{"formula": "monoclinic S2Se6Sn2WZr", "sg": "#12", "xc": "DFT-HSE06", "remark": "doubtful: the cell and its end members may not have kept one structure", "energy of mixing from ZrWSn2S8 and ZrWSn2Se8 in the C2/m structure [meV/atom]": 7.675}
{"formula": "triclinic S5Se3Sn2WZr", "sg": "#1", "xc": "PET-MAD-S 1.6 (machine-learned potential)", "remark": "doubtful: the cell and its end members may not have kept one structure", "energy of mixing from ZrWSn2S8 and ZrWSn2Se8 in the C2/m structure [meV/atom]": -7.450}